At the RPBE//r²SCAN+rVV10 level, the etch step Cl2(g) → Cl (on a further I) + Cl (on the site's own Ge), with none of the surface's bonds parted, and I-I formed (the first reaction of Cl2 near the Ge-Ge dimer bond of (*Ge)2(*GeI)GeI) on Ge(100)-(2×1), with one I on each dimer atom (1.28 nm² cell) (remark: r2SCAN+rVV10 missed its lab check on barriers; a lower path may exist; another bond may react more easily) shows an activation energy E_a, referenced to the adsorbed state of 1.62 eV, a TS energy relative to separated reactants of 1.69 eV, an activation energy of the reverse reaction of 0.43 eV and a largest cumulative energy rise between any state and a later one on the reaction pathway of 1.69 eV. At the HSE06-D3(BJ)//r²SCAN+rVV10 with a CCSD(T) cluster correction level, the reaction O-H* + SiMe4 → O-SiMe3* + CH4 (first ligand exchange) on α-cristobalite SiO2(101) at a hydroxyl coverage of 4.9 nm⁻² (one OH per silanol Si) (1.63 nm² cell) (remark: r2SCAN+rVV10 missed its lab check on barriers) shows a forward barrier from the adsorbed state of 2.01 eV, an E_TS relative to the separated reactants of 1.55 eV, a reverse energy barrier from the product state before desorption of 3.43 eV and an overall energy barrier including desorption (largest rise from any state to a subsequent one) of 2.01 eV.